interstitial C at the coincidence interface of B20 CoSi(001) with O-terminated α-quartz SiO2(0001), lowest-energy interstitial site, 1 solute per 1.54 nm², 8:7 surface-cell coincidence, twist 0°, SiO2 strain 2.9% and 1.8% | r²SCAN (remark: not checked against measurements; an idealized interface, with no sites tried inside the SiO2; the partner has distorted; may not be fully relaxed; the host has moments that may be an artifact; the interface was relaxed in a higher electronic state) | segregation energy from an interstitial site in bulk CoSi (negative if bound) -4.07 eV